Computed values

BeSeO₄ [I4̄, #82] by MACE-MPA-0 (machine-learned potential) -> bulk modulus K 34 GPa
InGaAlP₃ [P3m1, #156] by GFN1-xTB (tight binding) -> bulk modulus K 71 GPa
Al₄P₃As [Amm2, #38] by PBE -> bulk modulus K 79 GPa
SrBiO₂I [Cmcm, #63] by r²SCAN+SOC -> bulk modulus K 41 GPa
CdSiSeTe₂ [R3m, #160] by LDA -> bulk modulus K 37 GPa
FePtNi₃ [I4mm, #107] by PET-OMat-S (machine-learned potential) -> bulk modulus K 197 GPa
cubic CsSnBr₃ [Pm3̄m, #221] by PBE+SOC -> bulk modulus K 19 GPa
FeCoNi₂ [Cmmm, #65] by PET-OMat-S (machine-learned potential) -> bulk modulus K 178 GPa
Ta [Im3̄m, #229] by LDA (remark: doubtful) -> bulk modulus K 217 GPa [expt.: bulk modulus 200 GPa (bcc)]
TaMo [Cmmm, #65] by r2SCAN -> bulk modulus K 236 GPa
Pb₇S₂Se₅ [R3̄m, #166] by MACE-MPA-0 (machine-learned potential) -> bulk modulus K 45 GPa
LiAg₅Pb₂ [Pm, #6] by PET-MAD-S 1.6 (machine-learned potential) -> bulk modulus K 59 GPa
LuSi₂NbO₈ [I4̄m2, #119] by PBEsol -> bulk modulus K 219 GPa
Hf₂RhGa [Pmmm, #47] by PET-OMat-S (machine-learned potential) -> bulk modulus K 137 GPa
WMo₅N₆ [C2/m, #12] by PET-OMAD-S (machine-learned potential) -> bulk modulus K 349 GPa
Cd2Sb2Te5 [P-3m1] by PET-OMat-S+D3(BJ) (machine-learned potential) -> bulk modulus K 45 GPa